DFT results

Compound; Space group; Case; Functional; Remark; Result; experiment
GaNbNi₄; No. 12; (010) in-plane biaxial strain of +1%; hybrid DFT (HSE06); doubtful: it relaxed to a cell whose proportions differ from the given one's by over 8%; calculated band gap 0.00 eV; -
MgTiCu2; P4/mmm; -; DFT (PBEsol); -; calculated band gap 0.00 eV; -
Au₄BaCa₂SrZn₄; No. 12; -; vdW-DF3-opt1; -; calculated band gap 0.00 eV; -
3R-WS2; R3m; +0.5% uniaxial strain along [11-20]; r2SCAN+D3(BJ); -; "length of lattice vector a 3.172 Å; unit-cell parameter c 18.54 Å; mass density 7.623 g/cm^3; ⟨d_NN⟩ 2.404 Å; shortest center-to-vertex distance in the W coordination polyhedron 2.403 Å; longest W–X distance (X = first-shell neighbor) 2.408 Å"; unstrained WS2 (3R, R3m): a = 3.16, c = 18.45 Å, density = 7.73 g/cm³
Ba₄S₇SeSn₂; No. 1; -; optB88-vdW; -; V/N 31.1 Å^3/atom; -
Ni₂ReTi₃; No. 123; -; r2SCAN+rVV10; -; V/N 13.8 Å^3/atom; -
RhSn; No. 194; -; DFT (r2SCAN); -; "density of states N(E) averaged over approximately E_F ± 0.2 eV 0.356 states/eV per atom; mean Fermi speed 8.081 10⁵ m/s"; -
Ga₂MgN₄Pb; No. 121; -; PET-OMAD-S+D3(BJ) (machine-learned potential); without LO-TO splitting; ω_max(Γ) 611 cm^-1; -
AuI₃Rb₄; No. 65; at 6 gigapascals; r2SCAN+D4; -; V/N 36.2 Å^3/atom; -
HgS₅Zn₄; No. 82; (001) in-plane biaxial strain of +0.8%; Stillinger-Weber (force field); -; V/N 20.9 Å^3/atom; -
BaK₂Sb₂Sr; No. 115; -; hybrid DFT (HSE06); -; V/N 44.7 Å^3/atom; -
AlHfN₄W₂; No. 156; cell parameters taken from NbW₂AlN₄; hybrid DFT (HSE06); -; density of states N(E) averaged over approximately E_F ± 0.2 eV 0.427 states/eV per atom; -